Calculated properties

crystal & system & theory & remark & tilt of the tails from the surface normal [degrees] \\
\hline
bare Cu(111) & ordered monolayer of the alcohol C18H38O (R-OH → RO* + ½ H2, R = octadecyl), 3.64 molecules per nm², 1 per cell & rev-vdW-DF2 & this kind of calculation missed its lab check; such tilts were far too large & 48 \\
(111) face of bare platinum & ordered monolayer of the thiol C8H18S (R-SH → RS* + ½ H2, R = octyl), 3.75 molecules/nm², 1 per cell & rev-vdW-DF2 & this kind of calculation missed its lab check; such tilts were far too large & 49 \\
(0001) face of bare ruthenium & ordered monolayer of the phosphonic acid C4H11O3P (R-PO(OH)2 → RPO3H* + ½ H2, R = butyl), 3.17 molecules/nm², 1 per cell & rev-vdW-DF2 & this kind of calculation missed its lab check; such tilts were far too large & 77 \\
pristine Cu₂O(111) & ordered monolayer of the phosphonic acid C18H39O3P (R-PO(OH)2 → RPO3H* + H*, R = octadecyl, H* on a surface anion), 3.23 molecules/nm², 1 per cell & rev-vdW-DF2 & this kind of calculation missed its lab check; such tilts were far too large; a non-stoichiometric surface may be more stable; includes a rearrangement of the surface & 52 \\
bare (0001) surface of α-Al₂O₃ & ordered monolayer of the alcohol C18H38O (R-OH → RO* + H*, R = octadecyl, H* on a surface anion), 2.56 molecules/nm², 1 per cell & rev-vdW-DF2 & this kind of calculation missed its lab check; such tilts were far too large & 63 \\
bare TiN(100) & ordered monolayer of the phosphonic acid C10H6F17O3P (R-PO(OH)2 → RPO3* + H2, R = 1H,1H,2H,2H-perfluorodecyl), 2.8 molecules per nm², 1 per cell & rev-vdW-DF2 & this kind of calculation missed its lab check; such tilts were far too large & 46 \\
unmodified HfO₂(1̄11) in the monoclinic phase & ordered monolayer of the carboxylic acid C12H24O2 (R-COOH → RCOO* + H*, R = undecyl, H* on a surface anion), 2.29 molecules/nm², 1 per cell & rev-vdW-DF2 & this kind of calculation missed its lab check; such tilts were far too large & 67 \\
(110) face of bare tungsten & ordered monolayer of the thiol C12H23F3S (R-SH → RS* + ½ H2, R = 12,12,12-trifluorododecyl), 3.54 molecules/nm², 1 per cell & rev-vdW-DF2 & this kind of calculation missed its lab check; such tilts were far too large & 50 \\